DFT results

crystal; symmetry; case; theory; remark; result
reaction Ru(acac)3(g) + 2 SiH3Cl(g) → RuSi(s) + 3 CH3CHO(g) + 2 CH3CCH(g) + SiCl2(g) + 3 CO(g) + 7/2 H2(g); -; acac: acetylacetonate; rev-vdW-DF2; this method missed its lab check, putting depositions too far uphill; "electronic energy of reaction 8.43 eV; Gibbs free energy change at 200 °C for gaseous reactants and products each at 1 bar 0.42 eV; Gibbs free energy change at 300 °C for gaseous reactants and products each at 1 bar -1.06 eV; Gibbs free energy change at 400 °C for gaseous reactants and products each at 1 bar -2.53 eV"
O vacancy near the amorphous Al2O3/amorphous SiO2 interface; -; 0.5 Å into the amorphous SiO2 from interface 1, total charge +1, reaction: H in the O vacancy → the vacancy + H on a nearby anion; HSE06 hybrid DFT; "one path at one site in one model; more than one step, with one saddle converged; not checked against measurements"; E_a,fwd 1.80 eV
one Mo atom on free-standing graphene with a divacancy; -; -; rev-vdW-DF2 on r2SCAN+rVV10 geometries; "not checked against measurements; leaving the opening costs more"; permeation barrier across the sheet, referenced to the landing site 1.73 eV
IGZO (InGaZnO4); P2/m, monoclinic; O interstitial complexed with a Sn-on-In substitution, Ga and Zn ordered in rows, charge +1, C1 symmetry, local vibrational mode: the only one, mainly a stretch of O-O; r2SCAN meta-GGA; the structure may be metastable in r2SCAN; "normalised kinetic energy distribution (KED) weight in the mode for a neighbouring O atom 1.44 Å away from the defect's O 0.54; fraction of the mode's kinetic energy localized on the defect's O atom 0.45"
Sc-site Cl at the commensurate Al3Sc(111)/TaN(0001) heterointerface, with TaN in the WC structure type and Ta-terminated; -; 1 solute per 0.87 nm², 1:4 surface unit cell match, twist angle 0°, TaN strain -1.6% and -1.6%; DFT (PBEsol); "not checked against measurements; an idealized interface, with no sites tried inside the TaN"; E_seg at the most stable segregation site, relative to a substitutional site in bulk Al3Sc (negative if bound) -0.95 eV
2H-tungsten diselenide; -; Ta-on-W substitution; HSE06 hybrid DFT; "spin-orbit coupling matters here, and is left out; may be too deep; less sure for a partly filled d or f shell; this method missed its lab check"; "acceptor ionization energy (0/-) 0.17 eV; (0/-) thermodynamic transition level below the conduction band edge 1.35 eV"
In-Ga-Zn oxide (amorphous, 2:1:3 metal atomic ratio); -; "O atom (bonded to 2 In, 1 Ga and 1 Zn; 3.47 Å from the defect) at an O vacancy holding two H (charge +2; as one H on metal and a hydroxyl; the missing O was bonded to 1 In and 3 Zn; nearest metals Zn at 1.7 Å, Zn at 2.2 Å, Zn at 2.2 Å, In at 2.5 Å and Zn at 3.0 Å)"; LAK on r2SCAN geometries; "such values missed their lab check; a learned potential made the glass"; ¹⁷O quadrupole coupling C_Q (eQV_zz/h) -2.60 MHz
Mo deposition on an Mo(110) substrate by thermal ALD with sequential exposures to MoCl4 and then B2H6; -; doses: 10 Pa for 2 s then 100 Pa for 10 s, with 5 s purges; a mean-field microkinetic model on optB88-vdW//rev-vdW-DF2 (worse than guessing on published processes); "this model missed its lab check; self-limited growth, with solid MoB favoured"; net GPC (Mo, 200 °C) 8.8 atoms/nm²
amorphous Ga-Zn oxide (Ga:Zn = 1:1); -; "O atom (bonded to 1 Ga and 2 Zn; to 1 Ga and 3 Zn without the defect; 2.66 Å from the defect) at interstitial H (charge +1; as a hydroxyl; nearest metals Ga at 2.4 Å, Ga at 2.6 Å, Zn at 2.6 Å, Zn at 2.6 Å and Zn at 2.6 Å)"; r2SCAN meta-GGA; "not checked against measurements; a learned potential made the glass; includes a lasting rearrangement of the glass; without the cell's charged background, about 0.2 eV higher per unit of positive charge; with the core hole its sign may differ"; "initial-state O 1s core-level shift (CLS) from the mean O binding energy in the defect-free film -0.51 eV; initial-state O 1s core-level binding energy shift relative to the same atom in the defect-free structure -0.37 eV"
an isolated pair of neutral Cr and Au atoms; -; lowest electronic state found, head-on collision, by centre-of-mass energy; scalar-relativistic ωB97M-V; not checked against measurements; "minimum interatomic separation R_min in a collision at 1 eV 1.919 angstrom; minimum interatomic separation R_min in a collision at 3 eV 1.814 angstrom; minimum interatomic separation R_min in a collision at 10 eV 1.614 angstrom; minimum interatomic separation R_min in a collision at 30 eV 1.379 angstrom; minimum interatomic separation R_min in a collision at 100 eV 1.099 angstrom; minimum interatomic separation R_min in a collision at 300 eV 0.868 angstrom"
OCH3-functionalized (101) face of α-cristobalite SiO2 (4.9 groups/nm²); -; band of the rock of CH3 bonded to O (16 modes per cell), cell area 1.6 nm²; r2SCAN+rVV10; such values missed their lab check in r2SCAN+rVV10; "intensity-weighted centroid of the harmonic frequencies 1214 1/cm; harmonic wavenumber ν̃ of the deuterated analogue (D instead of H) 928 1/cm"
(20-23) symmetric tilt grain boundary about the [1-210] axis in hcp Zr; -; -; PBEsol + Landauer transport; the same calculation in r2SCAN missed its lab check; "resistance–area product (RA) 2.50 fΩ m²; mean reflection coefficient for electrons 58.6 %; Landauer conductance per unit area 0.2342 ×10¹⁵ S/m²"
the gas-phase dissociative ionization e⁻ + SiHMe → SiMe + H⁺ + 2 e⁻; -; -; ωB97M-V//ωB97X-D3(BJ); not checked against measurements; thermochemical threshold E_th(0 K) 16.71 eV
β-Si3N4(0001) surface with 6.0 NH2 groups and 6.0 NH groups per nm²; -; etch step (*N)2(*NH)Si(OCH3) + HF(g) + H2O(g) → (*N)2SiF(OCH3)···*NH2 + H2O(g) (HF adding across the Si-N back bond (to *NH), with H2O as the proton's relay), 1.50 nm² surface cell; transition-state theory on r2SCAN+rVV10; "this method missed its lab check on barriers; the products lie above the transition state"; "log10 of the rate constant in s⁻¹ for passage from the adsorbed state through the TS at 25 °C -7.1; log10 of the rate constant in s⁻¹ for passage from the adsorbed state through the TS at 250 °C 1.1; log10 of the rate constant in s⁻¹ for passage from the adsorbed state through the TS at 600 °C 5.5"
ferroelectric Pca21-phase Hf0.5Zr0.5O2 with uncompensated V_O (1.56% of O sites); -; zero stress, single Hf16Zr16O63 SQS, single domain, axis 1 ∥ long axis, axis 3 ∥ P (fluorite reference); DFT-LDA; not checked against measurements; "33 component of the piezoelectric stress tensor e -1.80 C/m²; 31 component of the piezoelectric stress tensor e -1.17 C/m²; 32 component of the piezoelectric stress tensor e -1.51 C/m²; 15 component of the piezoelectric stress tensor e -0.15 C/m²; 24 component of the piezoelectric stress tensor e 0.74 C/m²"
rhodium (Rh); Fm-3m, cubic; -; PBEsol on rescaled r2SCAN geometries; not checked against measurements; bulk Sharvin conductance per unit area in the [100] direction at 300 K 2.39 ×10¹⁵ S/m²
Cu2O(100) with 5.6 bridging OH per nm² (a model of copper's native oxide); -; "reaction Ru(tmm)(CO)3 → Ru(tmm)(CO)2* + CO (Ru(tmm)(CO)3 = tricarbonyl(trimethylenemethane)ruthenium) at a full inhibitor layer of (dimethylamino)trimethylsilane (bound by SiMe3(NMe2) + H* → SiC3H9* + C2H7N; 2.8 per nm²), less one molecule per cell,, 1.43 nm² cell, gas at 10 Pa"; transition-state theory on rev-vdW-DF2//r2SCAN+rVV10; "not checked against measurements; with estimated vibrations"; "log10(r_net / s⁻¹) per site at 150 °C, competing reactions neglected -19.6; log10(r_net / s⁻¹) per site at 250 °C, competing reactions neglected -16.2; log10(r_net / s⁻¹) per site at 350 °C, competing reactions neglected -13.9"
amorphous indium gallium oxide with an atomic In:Ga ratio of 1:1; -; "Ga atom (bonded to 4 O; 3.15 Å from the defect) at interstitial H (charge -1; as H on metal; nearest metals Ga at 1.5 Å, In at 1.9 Å, In at 3.1 Å, Ga at 3.2 Å and Ga at 3.2 Å)"; r2SCAN meta-GGA; "not checked against measurements; a learned potential made the glass; usually not the lowest form at this charge; without the cell's charged background, about 0.2 eV higher per unit of positive charge; with the core hole its sign may differ"; "initial-state Ga 1s core-level shift (CLS) from the mean Ga binding energy in the defect-free film 0.01 eV; initial-state Ga 1s core-level binding energy shift relative to the same atom in the defect-free structure -0.43 eV"
bare ruthenium(0001); -; "tetrakis(dimethylamido)hafnium adsorbed on a full inhibitor layer of pivalic acid (bound by tBuCOOH → C5H9O2* + ½ H2; 3.8 per nm²), 1.57 nm² supercell"; r2SCAN+rVV10; not checked against measurements; adsorption energy of the intact molecule, negative when bound -0.68 eV
silicon dangling bond with two O back-bonds and one Si back-bond near the SiO2/Si(110) interface; -; 1.4 Å into the amorphous SiO2 from interface 1, total charge 0, reaction: Si• + H2O → Si-OH + H; r2SCAN+rVV10; "one path at one site in one model; the released atom ends up bonded, not free; an end point may not be fully relaxed; more than one step, with one saddle converged; the path dips below its start; not checked against measurements"; E_a,fwd 0.44 eV
AlH3F* → AlH2F* + H* on Al/Ir-terminated IrAl(110); -; -; harmonic transition-state theory on rev-vdW-DF2; "this method missed its lab check on barriers; the barrier may be too low, as DFT didn't follow the whole path"; "200 °C forward rate constant, log10(k/s⁻¹) 11.7; 300 °C forward rate constant, log10(k/s⁻¹) 12.0; 400 °C forward rate constant, log10(k/s⁻¹) 12.2"
CCN(a) → C2(a) + N(a) on the Al-terminated (110) face of Al3Ti; -; -; r2SCAN+rVV10//rev-vdW-DF2; the same calculation in rev-vdW-DF2 missed its lab check; forward barrier E_a,fwd, referenced to the adsorbed reactant 1.76 eV
the reaction SiCl* + H* → HCl* + Si* on Si-terminated C54-TiSi2(111); -; -; rev-vdW-DF2; "not checked against measurements; the surface itself rearranges"; reaction energy with each species adsorbed separately 1.09 eV
reaction Al(N(CH3)2)* + H* → Al* + HN(CH3)2* on Al-terminated RuAl(100); -; -; optB88-vdW//rev-vdW-DF2; the same calculation in rev-vdW-DF2 missed its lab check; activation energy relative to the separately adsorbed reactants 1.86 eV